ordered Sc₂Se₀.₅Te₂.₅ (#12), bismuth on the selenium site, 1 of 4 replaced
functional: DFT (r2SCAN)
density of states within about 0.4 eV of the Fermi energy: 0.216 states/eV per atom

TlSe-type In₀.₅Ga₀.₅Te (#140), (100) surface plane, film thickness 8.3 Å
functional: r²SCAN+rVV10
surface energy γ: 0.30 J/m^2

chalcopyrite cadmium silicon phosphide, iron on the silicon site, 1 of 8 replaced
functional: hybrid DFT (HSE06)
theoretical widest gap in the density of states around E_F: 1.254 eV
theoretical E_gap (HOMO-LUMO): 1.254 eV
experimental value: undoped CdSiP2 (chalcopyrite, I-42d): band gap = 2.2 eV (0 K)

TiAu₂ (#139), magnesium on the titanium site, 1 of 9 replaced
functional: DFT-PBEsol
density of states within about 0.4 eV of the Fermi energy: 0.610 states/eV per atom
spin polarization near the Fermi level: 8.12 %
total magnetic moment per cell: 1 μ_B
maximum spin magnetic moment on a single atom: 0.183 μ_B

CaMg₄NbO₆ (#12)
functional: DFT-PBEsol
heat of formation: -2.42 eV atom⁻¹

Nb₁₅ReRh₁₆ (#139)
functional: r²SCAN+SOC
density of states within about 0.4 eV of the Fermi energy: 0.756 states/eV per atom

MoRh₂ (#62), (001) surface plane, film thickness 4.1 Å
functional: PET-OMat-S (machine-learned potential)
surface energy γ: 2.60 J/m^2

B3 beryllium sulfide, bismuth on the sulfur site, 1 of 27 replaced
functional: DFT-PBEsol
remark: doubtful: the moment doesn't fit the electron count, so bands are partly filled on this k-mesh
total magnetic moment per cell: 0.778 μ_B
maximum spin magnetic moment on a single atom: 0.134 μ_B

BiSb5SeTe8 (Cm)
functional: PET-MAD-S 1.6+D3(BJ) (machine-learned potential)
B_0: 27 GPa

LaIrCoP₂ (#119), neutral iridium on the lanthanum site, supercell of 25 atoms
functional: DFT (r2SCAN)
average outward relaxation of the first-neighbor shell around the defect: -0.018 angstrom
largest displacement of a host atom: 0.279 angstrom

KNaTaNbS₆ (#1)
functional: DFT-PBEsol
heat of formation: -1.02 eV atom⁻¹

Ru₇Ir₅ (#156), nickel on the ruthenium site (site 3 of 7), 14.3% Ni doping
functional: DFT-PBEsol
density of states within about 0.4 eV of the Fermi energy: 0.969 states/eV per atom

Ba2SrIn3Sn3H3 (R3)
functional: TASK
theoretical band-gap energy: 0.88 eV

RuZn4 (I4/m)
functional: MACE-MPA-0 (machine-learned potential)
heat of formation: -0.05 eV atom⁻¹

K₃F₂Br (#71), (010) surface plane, film thickness 13.1 Å
functional: hybrid DFT (HSE06)
IP: 5.80 eV

MnFe₃Ni (#160)
functional: MEAM (force field)
shear modulus (VRH average): 50.21 GPa
Young's modulus (Voigt–Reuss–Hill average): 136.9 GPa
C11: 260.5 GPa
C12: 132.7 GPa
C13: 112.9 GPa
C33: 270.8 GPa